At the r2SCAN meta-GGA level, Ga2Ni9Ge (No. 123) shows an occupation n_3d per Ni atom of 8.8, a centroid of the occupied Ni 3d PDOS (EF = 0) of -2.01 eV, an occupation n_4s per Ga atom of 1.3, a centroid of the occupied Ga 4s PDOS (EF = 0) of -7.40 eV, an occupation n_4p per Ga atom of 2.5 and a centroid of the occupied Ga 4p PDOS (EF = 0) of -4.35 eV. At the r2SCAN meta-GGA level, AuPtPdY (No. 47) shows an occupation n_4d per Y atom of 2.1, a centroid of the occupied Y 4d PDOS (EF = 0) of -4.07 eV, an occupation n_4d per Pd atom of 9.3, a centroid of the occupied Pd 4d PDOS (EF = 0) of -3.55 eV, an occupation n_5d per Pt atom of 9.1 and a centroid of the occupied Pt 5d PDOS (EF = 0) of -3.67 eV. According to r2SCAN meta-GGA, LaSO4Br (No. 12) has an occupation n_5d per La atom of 1.1, a lanthanum 5d band centre (filled states only, valence band top at zero) of -4.48 eV, an occupation n_4f per La atom of 0.2, a lanthanum 4f band centre (filled states only, valence band top at zero) of -3.08 eV, an occupation n_3p per S atom of 1.2 and a sulfur 3p band centre (filled states only, valence band top at zero) of -7.97 eV. According to r2SCAN+rVV10, C18H10Br2N2O2S (C2/c) has an occupation n_2p per C atom of 2.7, a carbon 2p band centre (filled states only, valence band top at zero) of -4.87 eV, an occupation n_1s per H atom of 0.7, a hydrogen 1s band centre (filled states only, valence band top at zero) of -5.83 eV, an occupation n_2p per O atom of 4.8 and an oxygen 2p band centre (filled states only, valence band top at zero) of -3.55 eV. At the r2SCAN meta-GGA level, YMg2Au2Ga2 (R-3m) shows an occupation n_4d per Y atom of 2.2, a centroid of the occupied Y 4d PDOS (EF = 0) of -2.37 eV, an occupation n_5d per Au atom of 9.6, a centroid of the occupied Au 5d PDOS (EF = 0) of -5.35 eV, an occupation n_4s per Ga atom of 1.4 and a centroid of the occupied Ga 4s PDOS (EF = 0) of -6.63 eV. According to r2SCAN meta-GGA, LaGa3Ge (Cmcm) has an occupation n_5d per La atom of 2.0, a centroid of the occupied La 5d PDOS (EF = 0) of -2.96 eV, an occupation n_4f per La atom of 0.2, a centroid of the occupied La 4f PDOS (EF = 0) of -1.49 eV, an occupation n_4s per Ga atom of 1.1 and a centroid of the occupied Ga 4s PDOS (EF = 0) of -6.68 eV. At the r2SCAN+rVV10 level, C18H12B2O4 (P21212) shows an occupation n_2p per O atom of 4.6 and an oxygen 2p band centre (filled states only, valence band top at zero) of -5.26 eV. At the r2SCAN+rVV10 level, Sn2Ca2As3 (No. 12) shows an occupation n_5s per Sn atom of 1.4, a centroid of the occupied Sn 5s PDOS (EF = 0) of -7.80 eV, an occupation n_5p per Sn atom of 2.4, an occupation n_4s per As atom of 1.7, a centroid of the occupied As 4s PDOS (EF = 0) of -10.81 eV and an occupation n_4p per As atom of 4.2. At the r2SCAN meta-GGA level, Au3InBi (P21/m) shows an occupation n_5d per Au atom of 9.7, a centroid of the occupied Au 5d PDOS (EF = 0) of -4.57 eV, an occupation n_5s per In atom of 1.4, a centroid of the occupied In 5s PDOS (EF = 0) of -5.51 eV, an occupation n_5p per In atom of 2.1 and a centroid of the occupied In 5p PDOS (EF = 0) of -3.61 eV. According to r2SCAN meta-GGA, PtCo4Zr5 (No. 123) has an occupation n_4d per Zr atom of 3.1, a centroid of the occupied Zr 4d PDOS (EF = 0) of -2.49 eV, an occupation n_3d per Co atom of 7.7, a centroid of the occupied Co 3d PDOS (EF = 0) of -2.51 eV, an occupation n_5d per Pt atom of 8.9 and a centroid of the occupied Pt 5d PDOS (EF = 0) of -4.22 eV. At the r2SCAN+rVV10 level, La6Sb3Te2Se (No. 12) shows an occupation n_5d per La atom of 2.1, an occupation n_4f per La atom of 0.2, a centroid of the occupied La 4f PDOS (EF = 0) of -2.05 eV, an occupation n_5s per Sb atom of 1.5, a centroid of the occupied Sb 5s PDOS (EF = 0) of -9.26 eV and an occupation n_5p per Sb atom of 3.7. According to r2SCAN+U, alpha-Fe2O3 has an occupation n_3d per Fe atom of 5.7, an iron 3d band centre (filled states only, valence band top at zero) of -5.55 eV, an occupation n_2p per O atom of 5.2 and an oxygen 2p band centre (filled states only, valence band top at zero) of -2.96 eV.